Calculated properties

Formula; Case; Method; Remark; Result
Sr-doped polar orthorhombic HfO2 (Pca2₁) with Sr on 3.12% of cation sites and charge-compensating vacancies on 1.56% of O sites; clamped to the polar phase's (111) plane at +2% biaxial strain, in its own lowest orientation, one quasi-random Hf31SrO63 cell; r2SCAN+rVV10; -; "mean Sr charge state from Bader partitioning, positive for electron loss 1.59 e; mean Hf charge state from Bader partitioning, positive for electron loss 2.73 e; mean O charge state from Bader partitioning, positive for electron loss -1.37 e"
tetragonal (P42/nmc) ZrO2 with Sr on 3.12% of the cation sites and compensating vacancies on 1.56% of the O sites; clamped to the polar phase's (001) plane at +1% biaxial strain, in its own lowest orientation, one quasi-random Zr31SrO63 cell; r2SCAN+rVV10; the tetragonal cell is distorted, and is tetragonal only on average; "mean Sr charge state from Bader partitioning, positive for electron loss 1.60 e; mean Zr charge state from Bader partitioning, positive for electron loss 2.69 e; mean O charge state from Bader partitioning, positive for electron loss -1.35 e"
Sr-doped polar orthorhombic ZrO2 (Pca2₁) with Sr on 6.25% of cation sites and charge-compensating vacancies on 3.12% of O sites; (001) film at -2% biaxial strain, one quasi-random Zr30Sr2O62 cell; r2SCAN+rVV10; -; "mean Sr charge state from Bader partitioning, positive for electron loss 1.59 e; mean Zr charge state from Bader partitioning, positive for electron loss 2.67 e; mean O charge state from Bader partitioning, positive for electron loss -1.35 e"
Sr-doped tetragonal (P42/nmc) Hf0.5Zr0.5O2 with Sr on 3.12% of cation sites and compensating vacancies on 1.56% of O sites; clamped to the polar phase's (001) plane at 0% biaxial strain, in its own lowest orientation, one quasi-random Zr16Hf15SrO63 cell; r2SCAN+rVV10; the tetragonal cell is distorted, and is tetragonal only on average; "mean Sr charge state from Bader partitioning, positive for electron loss 1.60 e; mean Hf charge state from Bader partitioning, positive for electron loss 2.73 e; mean Zr charge state from Bader partitioning, positive for electron loss 2.69 e; mean O charge state from Bader partitioning, positive for electron loss -1.36 e"
Sr-doped tetragonal (P42/nmc) Hf0.5Zr0.5O2 with Sr on 6.25% of cation sites and compensating vacancies on 3.12% of O sites; clamped to the polar phase's (111) plane at +2% biaxial strain, in its own lowest orientation, one quasi-random Hf15Zr15Sr2O62 cell; r2SCAN+rVV10; the tetragonal cell is distorted, and is tetragonal only on average; "mean Sr charge state from Bader partitioning, positive for electron loss 1.60 e; mean Hf charge state from Bader partitioning, positive for electron loss 2.72 e; mean Zr charge state from Bader partitioning, positive for electron loss 2.69 e; mean O charge state from Bader partitioning, positive for electron loss -1.36 e"
polar orthorhombic (Pca21) Hf0.75Zr0.25O2 with Sr on 6.25% of the cation sites and compensating vacancies on 3.12% of the O sites; stress-free, one quasi-random Hf23Zr7Sr2O62 cell; r2SCAN+rVV10; -; "mean Sr charge state from Bader partitioning, positive for electron loss 1.59 e; mean Hf charge state from Bader partitioning, positive for electron loss 2.72 e; mean Zr charge state from Bader partitioning, positive for electron loss 2.67 e; mean O charge state from Bader partitioning, positive for electron loss -1.36 e"
Sr-doped polar orthorhombic ZrO2 (Pca2₁) with Sr on 9.38% of cation sites and charge-compensating vacancies on 4.69% of O sites; stress-free, one quasi-random Zr29Sr3O61 cell; r2SCAN+rVV10; -; "mean Sr charge state from Bader partitioning, positive for electron loss 1.60 e; mean Zr charge state from Bader partitioning, positive for electron loss 2.67 e; mean O charge state from Bader partitioning, positive for electron loss -1.35 e"
Sr-doped tetragonal (P42/nmc) HfO2 with Sr on 6.25% of cation sites and compensating vacancies on 3.12% of O sites; clamped to the polar phase's (111) plane at 0% biaxial strain, in its own lowest orientation, one quasi-random Hf30Sr2O62 cell; r2SCAN+rVV10; the tetragonal cell is distorted, and is tetragonal only on average; "mean Sr charge state from Bader partitioning, positive for electron loss 1.60 e; mean Hf charge state from Bader partitioning, positive for electron loss 2.73 e; mean O charge state from Bader partitioning, positive for electron loss -1.37 e"
ZrO2 (polar orthorhombic, No. 29) doped with Sr and Mo on 6.25% and 6.25% of the cation sites respectively; stress-free, one quasi-random Zr28Sr2Mo2O64 cell; r2SCAN+rVV10; -; "mean Sr charge state from Bader partitioning, positive for electron loss 1.59 e; mean Zr charge state from Bader partitioning, positive for electron loss 2.68 e; mean Mo charge state from Bader partitioning, positive for electron loss 2.84 e; mean O charge state from Bader partitioning, positive for electron loss -1.31 e"